Crystal  Case  Functional  Remark  Result
bare Si(100), with buckled dimers (p(2×2))  one impact of a neutral 25 eV H atom, incident along the normal, aimed at a point 0.1 Å from the highest Si atom, on a line that passes 0.10 Å from Si at the top and 1.82 Å from Si 1.4 Å below the top, slab at 0 K  RPBE molecular dynamics  not checked against measurements; the pseudopotentials make the closest collision's repulsion too low; one trajectory, not a mean  kinetic energy of the reflected H 21.44 eV; share of its energy that the reflected H keeps 85.8 %
amorphous SiO2 with free OH at a surface density of 1.4 groups/nm²  one impact of a neutral 25 eV H atom, incident along the normal, aimed at a point 0.1 Å from the highest Si atom, on a line that passes 1.28 Å from O at the top and 1.96 Å from H 0.1 Å above the top, slab at 0 K  r2SCAN molecular dynamics  not checked against measurements; the pseudopotentials make the closest collision's repulsion too low; one trajectory, not a mean; a learned potential made the glass  kinetic energy of the reflected H 22.03 eV; share of its energy that the reflected H keeps 88.1 %; exit angle of the reflected H (from the normal) 19 degrees; scattering angle of the reflected H (from its incident direction) 161 degrees
two-dimensional MoS2 monolayer  one impact of a neutral 5 eV H atom, incident along the normal, aimed at a point 0.1 Å from the highest Mo atom, on a line that passes 1.77 Å from S at the top and 1.80 Å from S at the top, slab at 0 K  r2SCAN molecular dynamics  not checked against measurements; one trajectory, not a mean  kinetic energy of the reflected H 4.70 eV; share of its energy that the reflected H keeps 94.0 %; exit angle of the reflected H (from the normal) 15 degrees; scattering angle of the reflected H (from its incident direction) 165 degrees